| Compound | System | Functional | Remark | Result |
|---|---|---|---|---|
| Rh(CH₃CH(CH₂)CH₃)F₃/RhAl(110) (Al/Rh-terminated) | - | RPBE//rev-vdW-DF2 | the same calculation in rev-vdW-DF2 missed its lab check | formation energy relative to Rh(s), CH₄(g), HF(g) and H₂(g) 2.99 eV |
| amorphous Si₃N₄ surface with 4.3 NH₂ and 4.3 NH groups per nm², as against an amorphous SiO₂ surface with 4.1 OH groups per nm² | initial uptake of MoCl5 after the inhibitor trimethoxy(propyl)silane (100 Pa; a layer with a one-molecule gap in each cell wherever it stays), 10 Pa precursor partial pressure | transition-state theory on optB88-vdW//r2SCAN+rVV10 (no better than guessing on published processes) | r2SCAN+rVV10 missed its lab check on sticking probabilities; first steps on ideal surfaces, not a film's selectivity; one patch of a glass that a learned potential made; the slab has a lower form; this approach missed its lab check on selectivity; uptake on Si3N4 may be too high; uptake on SiO2 may be too low | log10 of the relative uptake rate, Si₃N₄ vs. SiO₂, at 250 °C 2.3; log10 of the relative uptake rate, Si₃N₄ vs. SiO₂, at 400 °C 2.9; log10 of the relative uptake rate, Si₃N₄ vs. SiO₂, at 550 °C 0.5 |
| amorphous indium gallium zinc oxide with an atomic ratio of In:Ga:Zn = 1:1:4 | 14 non-hydroxyl O atoms (those within 4 Å of the defect) at interstitial H (charge +1; as a hydroxyl; nearest metals Zn at 2.5 Å, In at 2.6 Å, Ga at 2.7 Å, In at 2.8 Å and Zn at 2.9 Å) | r2SCAN | not checked against measurements; a learned potential made the glass; without the cell's charged background, about 0.2 eV higher per unit of positive charge | mean O 1s binding energy shift in the initial-state approximation, relative to the same atoms without the defect -0.04 eV |
| (101̄2) twinning boundary in the WC-type phase of MoP | - | r2SCAN | - | minimum Mo-Mo internuclear distance 2.91 Å; closest Mo-P approach 2.36 Å; minimum P-P internuclear distance 2.84 Å |
| hydroxylated β-Ga₂O₃(010) (terminal OH: 5.8 nm⁻², bridging OH: 5.8 nm⁻²) after 5.8 OH → Cl substitutions per nm² | 1.37 nm² surface cell | r2SCAN+rVV10 | - | ⟨q_Bader⟩ before modification, surface Ga sites taking up 1 added Cl 1.97 e; average Bader charge on surface Ga atoms with 1 added Cl, after surface modification 1.91 e; initial mean bond distance to back-bonded O neighbours, intact bonds, for surface Ga that takes up 1 added Cl 1.898 Å; mean bond distance from surface Ga carrying 1 added Cl to its back-bonded O neighbours, intact bonds, after modification 1.886 Å |
| Si(100)-(2×1), with one NH2 and one H on each dimer, and every NH2 on the same side of the row | band of the N-H stretch of weakly hydrogen-bonded NH bonded to two Si (one mode per cell) at the reacting site after the step N-H* + SiMe3(NMe2) → N-SiMe3* + HNMe2, 1.2 nm² cell | r2SCAN+rVV10 | the product may have lower forms | ν̃_harm 3369 cm-1; harmonic frequency with H replaced by D 2463 cm-1 |
| a shorted capacitor of wurtzite Al0.67Sc0.33N (0001) between Nb(110) electrodes | 8 cation planes thick, ordered alloy with zigzag chains of the rarer cation, bcc Nb strained to fit the film, abrupt single-domain model | LDA on r2SCAN+rVV10 geometries | the same calculation in HSE06 missed its lab check; the electrode is strained by up to 5.1% | E_C − E_F at the interface that the polarisation points away from 0.55 eV; Schottky barrier for electrons Φ_Bn (P toward the contact) 0.62 eV; hole barrier Φ_h at the interface with negative bound polarization charge 2.22 eV; hole barrier Φ_h at the interface with positive bound polarization charge 2.15 eV |
| the gas-phase reaction Al(CH3)2Cl → Al(CH2)Cl + CH4 | - | PBE0-D3(BJ) | - | modulus of the imaginary harmonic frequency of the transition structure 1251 cm-1; length of the breaking C-H bond in the transition state 1.677 Å; length of the breaking Al-C bond in the transition state 2.173 Å; TS C···H distance (bond formation) 1.335 Å |
| hydroxylated monoclinic ZrO2(-111), with 4.5 bridging OH per nm², after replacing 1.5 OH per nm² by F | 1.33 nm² cell | r2SCAN+rVV10 | - | total number of ruptured back bonds in the cell 0.0 |
| dissociative electron attachment to gas-phase Ir(NH₂)₃ producing Ir(NH₂)₂⁻ and NH₂ | - | B2GP-PLYP-D3(BJ)//ωB97X-D3(BJ) | not checked against measurements; spin-contaminated | thermochemical reaction threshold ΔE(0 K) 2.36 eV |
| clean W(110) | surface W atom (bonded to 10 W, and to O and C of the adsorbate; level with the adsorbate-free surface's top heavy atom; one of 3 alike) beside the adsorbed product of the step W(CO)6 → W(CO)5* + CO*, adsorbed at an areal density of 0.88/nm² | r2SCAN+rVV10 | the product may have lower forms | shortest W–W bond length 2.66 Å; max. W-W bond distance 3.32 Å; W–O bond length to the adsorbate 2.11 Å; W–C bond length to the adsorbate 2.22 Å |
| clean Mo(110) | reaction TaCl5 → TaCl4* + Cl* at a full inhibitor layer of (dimethylamino)trimethylsilane (bound by SiMe3(NMe2) → SiC5H14N* + ½ H2; 2.0 per nm²), 1.54 nm² periodic slab, gas held at 10 Pa | transition-state theory on r2SCAN+rVV10 | not checked against measurements; from a constrained structure, not a true saddle; the inhibitors move aside, over an unknown barrier; the top may be a constrained point on the way into the layer; with estimated vibrations | Arrhenius activation energy of the surface reaction starting from the adsorbed state at 400 °C 0.26 eV; log10 of the first-order pre-exponential factor for reaction of the adsorbed species in s⁻¹ at 400 °C 13.6; log10[k(400 °C)/s⁻¹] for the adsorbed precursor state reacting 11.6; log10 of the reverse rate constant in s⁻¹ at 400 °C -11.8; log10 of the fraction of impinging molecules that react at 400 °C 0.0 |